Calculated properties

SbSe (Imm2, no. 44) (biaxially strained by -3% in the (010) plane) was studied in DFT (LDA), where its density of states N(E) averaged over approximately E$_F$ ± 0.2 eV equals 0.097 states/eV per atom.

ZrNiSi (P6$_3$mc, no. 186) was studied in DFT (PBEsol), where its density of states N(E) averaged over approximately E$_F$ ± 0.2 eV equals 0.265 states/eV per atom.

Within BEEF-vdW, Co$_3$Pt (I4/mmm, no. 139) (uniaxial strain ε = -3% along [001]) is found to have a density of states N(E) averaged over approximately E$_F$ ± 0.2 eV of 1.067 states/eV per atom, a DOS spin polarization near E$_F$ of -74.94 % and a highest spin moment of any atom of 1.763 μB.

Within DFT (LDA), Ni$_3$AuIn$_2$ (P6/mmm, no. 191) (biaxially strained by -2.4% in the (0001) plane) is found to have a density of states N(E) averaged over approximately E$_F$ ± 0.2 eV of 0.756 states/eV per atom, an elastic strain energy of 18.80 meV per atom and an avg. in-plane stress (+ = tension) of -8.337 GPa.

Within LAK, Ag$_2$Te$_2$Se (C2/m, no. 12) is found to have a density of states N(E) averaged over approximately E$_F$ ± 0.2 eV of 0.507 states/eV per atom.

PtCo$_3$Al$_4$ (P4/mmm, no. 123) was studied in vdW-DF3-opt1, where its density of states N(E) averaged over approximately E$_F$ ± 0.2 eV equals 0.334 states/eV per atom.

Within r2SCAN-L, BaAgF$_6$ (R$\bar{3}$m, no. 166) is found to have a density of states N(E) averaged over approximately E$_F$ ± 0.2 eV of 0.696 states/eV per atom.

CsRbNbCl$_4$Br$_2$ (I$\bar{4}$m2, no. 119) (uniaxial strain ε = -3% along [001]) was studied in DFT (PBEsol), where its density of states N(E) averaged over approximately E$_F$ ± 0.2 eV equals 1.100 states/eV per atom, its elastic strain energy equals 1.197 meV per atom and its uniaxial tensile stress (negative in compression) equals -0.375 GPa.